{"formula": "clean Ru(0001)", "case": "Cl atom (in ClMoO; bonded to Mo) of reacted MoOCl4 (split into ClMoO (on Ru) and 3 × Cl (on Ru)), θ = 0.99 nm⁻²", "xc": "PBEsol ΔSCF on r²SCAN+rVV10 geometries", "remark": "not checked against measurements; other products may be lower", "core-level Cl 2p3/2 binding-energy shift (relative to Cl bonded to Mo in gaseous MoOCl4, after adding the adsorbate-free surface's work function) [eV]": -2.30}
{"formula": "amorphous InGaZnO4 of low density (5.24 g/cm³)", "case": "O atom (neighbours Zn at 2.04 Å (which has 4 O), In at 2.08 Å (5 O), In at 2.14 Å (5 O), In at 2.16 Å (6 O)), defect-free, quenched sample 4, 1 eV broadening, energy scale calibrated to ZnO's measured peak", "xc": "r²SCAN with half a core hole", "remark": "such values missed their lab check; a learned potential made the glass", "onset of the O K-edge absorption (where the cross-section reaches 0.25 Mb) [eV]": 531.54, "centroid of the O K-edge absorption (over 528 to 548 eV) [eV]": 538.75, "peak energy of the O K-edge absorption (1st of 2 peaks) [eV]": 533.6, "peak energy of the O K-edge absorption (2nd of 2 peaks) [eV]": 539.6}
{"formula": "bare NiAl(110)", "case": "surface Ni atom (bonded to 6 Al and 4 Ni, and to C of the adsorbate; 0.1 Å above the adsorbate-free surface's top heavy atom; one of 2 alike) beside intact adsorbed CoCp(CO)2, coverage 1.08 per nm²", "xc": "r²SCAN+rVV10", "shortest bond length Ni-Al [Å]": 2.49, "longest bond length Ni-Al [Å]": 2.58, "shortest bond length Ni-Ni [Å]": 2.88, "longest bond length Ni-Ni [Å]": 2.99, "bond length Ni-C (to the adsorbate) [Å]": 1.87}
{"formula": "a 3-atom Ag cluster on Ti(0001)", "case": "lowest flat-lying form", "xc": "DFT (PBEsol)", "remark": "the program warned about an electronic state; the slab's magnetism may be an artefact", "shortest Ag-Ag distance within the cluster [Å]": 2.84, "shortest distance to a surface Ti atom [Å]": 2.65, "net Hirshfeld spin moment on the cluster [μB]": 0.0, "adhesion energy against the free cluster frozen in this shape (positive if bound) [eV]": 7.44}
{"formula": "gas-phase reaction ZrCp2Cl2 + H2O → ZrCpCl2(OH) + CpH", "xc": "transition-state theory on r²SCAN-D4//PBE0-D3(BJ)", "remark": "not checked against measurements; the barrier from the reactants' complex may be much higher", "log10 of the rate per molecule in s⁻¹ under 100 Pa of the co-reactant (200 °C)": -5.3, "log10 of the rate per molecule in s⁻¹ under 100 Pa of the co-reactant (300 °C)": -3.9, "log10 of the rate per molecule in s⁻¹ under 100 Pa of the co-reactant (400 °C)": -2.9}
{"formula": "V_O complex with 2 N replacing 2 neighboring O, near the a-Al2O3/a-InGaZnO4 interface", "case": "1.2 Å from interface 1 on the amorphous Al2O3 side", "xc": "HISS", "remark": "one site in one model; includes a wider rearrangement of the stack; a lower structure may be missing; the defect moves or rebonds away from this site; not checked against measurements", "passivation reaction energy (negative if exothermic) exchanging atoms with N2 molecules and O2 molecules (Fermi level at mid-gap of amorphous InGaZnO4) [eV]": 9.57}
{"formula": "a free-standing (100) film of 6 cation layers cut from polar orthorhombic (Pca21) Hf0.5Zr0.5O2", "case": "polar axis c, Hf and Zr in alternate planes, with 2 × (O replaced by NH) on each face per 26 Å² cell", "xc": "r²SCAN+rVV10", "remark": "not checked against measurements", "surface stress along the cell's 5.04 Å edge (positive if tensile) [N/m]": -2.23, "surface stress perpendicular to the cell's 5.04 Å edge (positive if tensile) [N/m]": -2.31, "magnitude of the shear surface stress along the cell's 5.04 Å edge [N/m]": 3.70}
{"formula": "gaseous AlCl2(NSi2H6)", "case": "name: dichloro(disilylamido)aluminium", "xc": "r²SCAN-D4//ωB97X-D3(BJ)", "remark": "this method's mean absolute error is over its lab check's limit", "vertical ionization energy [eV]": 9.70}
{"formula": "otherwise hydrogen-covered silicon (110) surface", "case": "reaction SnH4(g) → SnH3* + H* (dissociative adsorption) at two bonded surface atoms (bare Si and bare Si), slab model with a 1.25 nm² lateral cell", "xc": "RPBE//r²SCAN+rVV10", "remark": "r2SCAN+rVV10 missed its lab check on barriers", "activation barrier (from the adsorbed state) [eV]": 0.08, "transition-state energy (relative to the separated reactants) [eV]": 0.05, "reverse barrier [eV]": 2.00}
{"formula": "gaseous Si(GeH3)(OMe)3", "case": "name: (germyl)trimethoxysilane", "xc": "ωB97M-V//ωB97X-D3(BJ)", "remark": "not checked against measurements", "vertical ionization energy [eV]": 9.64, "adiabatic ionization energy [eV]": 8.50}
{"formula": "the reaction PtO* → Pt* + O* on Pt(111)", "xc": "harmonic transition-state theory on RPBE//rev-vdW-DF2", "remark": "the barrier may be far too high, as the path may not begin at the reactant's lowest pose", "log10 of the forward rate constant in s⁻¹ (200 °C)": -0.5, "log10 of the forward rate constant in s⁻¹ (300 °C)": 1.7, "log10 of the forward rate constant in s⁻¹ (400 °C)": 3.3, "log10 of the backward rate constant in s⁻¹ (300 °C, per site at unit coverages)": 6.2}
{"formula": "SiBr2* → SiBr* + Br* on the Si/Ti-terminated C54-TiSi2(131) surface (lattice parameters a < b < c)", "xc": "harmonic transition-state theory on r²SCAN+rVV10//rev-vdW-DF2", "remark": "the same calculation in rev-vdW-DF2 missed its lab check on barriers; a lower minimum than the products' lies just after the saddle; no saddle, as the path falls straight to the products; a reactant or product has no intact minimum", "log10 of the backward rate constant in s⁻¹ (300 °C, per site at unit coverages)": 13.1}
{"formula": "reaction of [Hf(OH)6]²⁻ with HF in water to give [HfF(OH)5]²⁻ and H2O", "xc": "DLPNO-CCSD(T)/CBS//B3LYP-D4 plus ωB97M-V/SMD solvation with no outer waters", "remark": "not checked against measurements, and ωB97M-V/SMD's mean absolute error on binding constants is 8.1 log units", "log10 of the equilibrium constant at 25 °C": 13.7}
{"formula": "amorphous indium gallium zinc oxide with an atomic ratio of In:Ga:Zn = 3:1:2", "case": "In atom (neighbours O at 2.10, 2.16, 2.16 and 2.24 Å; nearest metal Zn at 3.01 Å; 2.1 Å from the defect) with the most spin in its sphere at an O vacancy (charge +1; the missing O was bonded to 3 In and 1 Zn; nearest metals Zn at 1.7 Å, In at 2.1 Å, In at 2.4 Å, In at 2.7 Å and In at 3.4 Å)", "xc": "HSE06 on r²SCAN geometries", "remark": "not checked against measurements; a learned potential made the glass; it may ionize in a larger cell; this method's Ga and In couplings were 30 to 70% too small in two measured radicals; the isotropic part lacks core polarization; this form is never the stable one in HSE06", "isotropic ¹¹⁵In hyperfine coupling [MHz]": 3503, "principal ¹¹⁵In hyperfine value (smallest in size) [MHz]": 3427, "principal ¹¹⁵In hyperfine value (middle in size) [MHz]": 3435, "principal ¹¹⁵In hyperfine value (largest in size) [MHz]": 3647}
{"formula": "chlorine-on-oxygen substitutional defect in amorphous indium-gallium-zinc oxide (In:Ga:Zn molar ratio of 2:3:1)", "case": "O position, pre-defect bond distances (Å): 1.86 (Ga), 2.05 (Zn), 2.10 (In), 2.30 (In), E_C − E_F = 0, ref. ½Cl2 and ½O2", "xc": "hybrid DFT (HSE06)", "remark": "a learned potential made the glass; not checked against measurements; one site in one model", "formation energy (charge +1) [eV]": 2.50}
{"formula": "MgO", "sg": "Fm-3m", "case": "Nb on Mg's site", "xc": "DD-RSH-CAM", "zero phonon line (electron capture at charge +3) [eV]": 4.73, "relaxation energy (electron capture at charge +3) [eV]": 1.43, "mean phonon energy (electron capture at charge +3) [meV]": 89, "lower bound on the Huang Rhys factor (electron capture at charge +3)": 16.1, "classical barrier to nonradiative capture (electron capture at charge +3) [eV]": 1.90, "emission peak if radiative (electron capture at charge +3) [eV]": 3.30}
{"formula": "isolated neutral V–Ru atom pair", "case": "lowest state found, referenced to the free atoms", "xc": "scalar-relativistic MP2", "remark": "not checked against measurements", "interaction energy (0.3 Å apart) [eV]": 6842.5, "interaction energy (0.35 Å apart) [eV]": 4570.3, "interaction energy (0.4 Å apart) [eV]": 3185.9, "interaction energy (0.45 Å apart) [eV]": 2288.9, "interaction energy (0.5 Å apart) [eV]": 1680.7, "interaction energy (0.6 Å apart) [eV]": 953.6}
{"formula": "Si0.5Ge0.5(100)-(2×1) slab with every dimer atom bonded to a single Cl", "case": "etch step (*Ge)(*GeCl)(*Si)SiCl + HCl(g) → (*Ge)(*Si)SiCl2 + *GeHCl (HCl breaking the Si-Ge dimer bond), periodic surface cell, 1.22 nm² in area", "xc": "transition-state theory on RPBE//r²SCAN+rVV10", "remark": "r2SCAN+rVV10 missed its lab check on barriers; one random arrangement of the alloy", "log10 of the rate of crossing the barrier in s⁻¹ (from the gas at 1 Torr, per free site, 25 °C)": -34.3, "log10 of the rate of crossing the barrier in s⁻¹ (from the gas at 1 Torr, per free site, 250 °C)": -18.3, "log10 of the rate of crossing the barrier in s⁻¹ (from the gas at 1 Torr, per free site, 600 °C)": -9.7}
{"formula": "the gas-phase reaction CH3CH2SH + SiCl(OSiH3)3 → HCl + Si(OSiH3)3(SCH2CH3)", "case": "second reactant: a molecular model of a chloride; surface modeled: silica", "xc": "transition-state theory with Eckart tunneling on PW6B95-D3(BJ)//ωB97X-D3(BJ)", "remark": "not checked against measurements", "log10 of the rate constant in cm³ molecule⁻¹ s⁻¹ (100 °C, high-pressure limit)": -31.3, "log10 of the rate constant in cm³ molecule⁻¹ s⁻¹ (200 °C, high-pressure limit)": -28.3, "log10 of the rate constant in cm³ molecule⁻¹ s⁻¹ (300 °C, high-pressure limit)": -26.3, "log10 of the rate constant in cm³ molecule⁻¹ s⁻¹ (400 °C, high-pressure limit)": -24.8}
{"formula": "the gas-phase ligand exchange SiHCl3 + SiH2I2 → SiCl3I + SiH3I", "xc": "transition-state theory with Eckart tunneling on PBE0-D3(BJ)//ωB97X-D3(BJ)", "remark": "not checked against measurements", "log10 of the rate constant in cm³ molecule⁻¹ s⁻¹ (100 °C, high-pressure limit)": -39.8, "log10 of the rate constant in cm³ molecule⁻¹ s⁻¹ (200 °C, high-pressure limit)": -34.5, "log10 of the rate constant in cm³ molecule⁻¹ s⁻¹ (300 °C, high-pressure limit)": -31.0, "log10 of the rate constant in cm³ molecule⁻¹ s⁻¹ (400 °C, high-pressure limit)": -28.6}
{"formula": "dissociative electron attachment to gas-phase WBr5 yielding WBr4⁻ + Br", "xc": "B2GP-PLYP-D3(BJ)//ωB97X-D3(BJ)", "remark": "not checked against measurements", "thermochemical threshold energy at 0 K [eV]": 0.10}
{"formula": "the aqueous oxidation of the Si-Si bond of SiH2(OH)-SiH2OH (a cluster model of silicon) by HO2⁻", "case": "3 further explicit waters, etchant at 1 mol/L, multistep oxidation", "xc": "ωB97M-V/C-PCM//B3LYP-D4", "remark": "this method missed its lab check", "Gibbs energy barrier at 25 °C (largest rise from the reactants or any minimum reached first) [kJ/mol]": 32.3, "log10 of the Eyring rate per bond in s⁻¹ (25 °C, 1 mol/L of etchant)": 7.1}
{"formula": "rhombohedral Al2O3 (aluminum oxide)", "sg": "No. 167", "case": "α-Al2O3 structure type, tensile axis ∥ [2-1-10], other σ_ij = 0", "xc": "DFT (r2SCAN)", "strain energy (at 1% tensile strain) [meV/atom]": 1.1, "strain energy (at 2.5% tensile strain) [meV/atom]": 7.0, "strain energy (at 5% tensile strain) [meV/atom]": 27.1, "strain energy (at 7.5% tensile strain) [meV/atom]": 58.7, "strain energy (at 10% tensile strain) [meV/atom]": 99.6, "strain energy (at 12.5% tensile strain) [meV/atom]": 147.2}
{"formula": "wurtzite beryllia", "case": "H_O center", "xc": "r²SCAN with HSE06 band edges", "remark": "the carriers may be the host's own; such peaks were too low in GaN; this method missed its lab check on levels", "emission peak if radiative (hole capture at charge -1) [eV]": 4.25}